Calculated properties

GGA-PBEsol predicts that Mg3Y3AgZn2 in P-62m (remark: without LO-TO splitting) has a maximum zone-center phonon frequency (no LO-TO splitting) of 259 cm⁻¹.
PET-MAD-S 1.6 (machine-learned potential) predicts that Lu₂MoO₆ (lutetium molybdenum oxide) in I4̄2m (remark: without LO-TO splitting) has a maximum zone-center phonon frequency (no LO-TO splitting) of 943 cm⁻¹.
GGA-PBEsol gives Sr₂MgSb₂ (strontium magnesium antimonide) in Cmc2₁ (remark: without LO-TO splitting) a maximum zone-center phonon frequency (no LO-TO splitting) of 253 cm⁻¹.
PET-OMAD-S (machine-learned potential) predicts that Sc4BBrCl4 in C2/m (remark: without LO-TO splitting) has a maximum zone-center phonon frequency (no LO-TO splitting) of 561 cm⁻¹.
EAM (force field) predicts that WCuAl in P3112 (remark: without LO-TO splitting) has a maximum zone-center phonon frequency (no LO-TO splitting) of 284 cm⁻¹.
MACE-MPA-0 (machine-learned potential) predicts that Ca3YHf2As6 in C2/m (remark: without LO-TO splitting) has a maximum zone-center phonon frequency (no LO-TO splitting) of 218 cm⁻¹.
SevenNet-0 (machine-learned potential) predicts that the Au-Ag-In compound AuAg₄In in Cmmm (remark: without LO-TO splitting) has a maximum zone-center phonon frequency (no LO-TO splitting) of 134 cm⁻¹.
GGA-PBEsol gives the Nb-V-Co compound NbVCo₂ in P4/mmm (remark: without LO-TO splitting) a maximum zone-center phonon frequency (no LO-TO splitting) of 264 cm⁻¹.
PET-OMAD-S (machine-learned potential) gives the Ti-V-W compound TiV₅W₆ in Immm (remark: without LO-TO splitting) a maximum zone-center phonon frequency (no LO-TO splitting) of 297 cm⁻¹.
r²SCAN predicts that V₂Se₃ (vanadium selenide) in Cm (remark: without LO-TO splitting) has a maximum zone-center phonon frequency (no LO-TO splitting) of 351 cm⁻¹.
r²SCAN predicts that Nb₃CrAl₂C₂ (niobium chromium aluminum carbide) in P3m1 (remark: without LO-TO splitting) has a maximum zone-center phonon frequency (no LO-TO splitting) of 649 cm⁻¹.
PET-OMat-S (machine-learned potential) predicts that Ge₅S₂Se₂Te in R3m (remark: without LO-TO splitting) has a maximum zone-center phonon frequency (no LO-TO splitting) of 259 cm⁻¹.
GGA-PBEsol predicts that BaCdOPo in P6₃mc (remark: without LO-TO splitting) has a maximum zone-center phonon frequency (no LO-TO splitting) of 482 cm⁻¹.
PET-MAD-S 1.6 (machine-learned potential) predicts that ZrTaSi (zirconium tantalum silicide) in P4/nmm (remark: without LO-TO splitting) has a maximum zone-center phonon frequency (no LO-TO splitting) of 336 cm⁻¹.
PET-MAD-S 1.6 (machine-learned potential) predicts that Bi3Sb2Te2 in C2/m (remark: without LO-TO splitting) has a maximum zone-center phonon frequency (no LO-TO splitting) of 150 cm⁻¹.
SevenNet-0 (machine-learned potential) gives the Y-Rh-Zn compound Y₂RhZn₆ in P3̄m1 (remark: without LO-TO splitting) a maximum zone-center phonon frequency (no LO-TO splitting) of 201 cm⁻¹.
r²SCAN predicts that InGeTe₃ in P2₁/m (remark: without LO-TO splitting) has a maximum zone-center phonon frequency (no LO-TO splitting) of 194 cm⁻¹.
MACE-MPA-0 (machine-learned potential) predicts that BaAgCrTe₃ (barium silver chromium telluride) in P2₁/m (remark: without LO-TO splitting) has a maximum zone-center phonon frequency (no LO-TO splitting) of 194 cm⁻¹.
GGA-PBEsol gives CuBiSF₂ in Cmcm (remark: without LO-TO splitting) a maximum zone-center phonon frequency (no LO-TO splitting) of 461 cm⁻¹.
GGA-PBEsol predicts that RbSrSb in P4/nmm (remark: without LO-TO splitting) has a maximum zone-center phonon frequency (no LO-TO splitting) of 139 cm⁻¹.
GGA-PBEsol gives Hf4NiGe4 in C2/m (remark: without LO-TO splitting) a maximum zone-center phonon frequency (no LO-TO splitting) of 298 cm⁻¹.
GGA-PBEsol gives the Nb-Ir-Al compound NbIr₄Al₅ in P4/mmm (remark: without LO-TO splitting) a maximum zone-center phonon frequency (no LO-TO splitting) of 445 cm⁻¹.
PET-OMat-S (machine-learned potential) gives Mn₂Rh₃Ge (manganese rhodium germanide) in Cmmm (remark: without LO-TO splitting) a maximum zone-center phonon frequency (no LO-TO splitting) of 256 cm⁻¹.
PET-OMAD-S (machine-learned potential) predicts that the Nb-Pd compound Nb₈Pd in Fmmm (remark: without LO-TO splitting) has a maximum zone-center phonon frequency (no LO-TO splitting) of 196 cm⁻¹.
GGA-PBEsol gives RuNi3Cu2 in P3m1 (remark: without LO-TO splitting) a maximum zone-center phonon frequency (no LO-TO splitting) of 293 cm⁻¹.
GGA-PBEsol predicts that Sc₃InGaN₅ (scandium indium gallium nitride) in Imm2 (remark: without LO-TO splitting) has a maximum zone-center phonon frequency (no LO-TO splitting) of 638 cm⁻¹.
MACE-MPA-0 (machine-learned potential) predicts that the Y-Cu-Zn compound YCu₂Zn in Pnma (remark: without LO-TO splitting) has a maximum zone-center phonon frequency (no LO-TO splitting) of 187 cm⁻¹.
PET-MAD-S 1.6 (machine-learned potential) gives the Li-Sr-Bi compound Li₄SrBi₂ in R3̄m (remark: without LO-TO splitting) a maximum zone-center phonon frequency (no LO-TO splitting) of 357 cm⁻¹.
PET-OMat-S (machine-learned potential) predicts that strontium orthovanadate (Sr₃V₂O₈) in C2 (remark: without LO-TO splitting) has a maximum zone-center phonon frequency (no LO-TO splitting) of 863 cm⁻¹.
PET-OMat-S (machine-learned potential) predicts that BaCuPS4 in I-4 (remark: without LO-TO splitting) has a maximum zone-center phonon frequency (no LO-TO splitting) of 494 cm⁻¹.
PET-OMat-S (machine-learned potential) gives the Pd-Cu-Ga compound Pd₂Cu₃Ga₈ in Cmmm (remark: doubtful: it relaxed to a cell whose proportions differ from the given one's by over 8%; without LO-TO splitting) a maximum zone-center phonon frequency (no LO-TO splitting) of 213 cm⁻¹.
GGA-PBEsol predicts that In₂SnO₅ (indium tin oxide) in Cmcm (remark: without LO-TO splitting) has a maximum zone-center phonon frequency (no LO-TO splitting) of 733 cm⁻¹.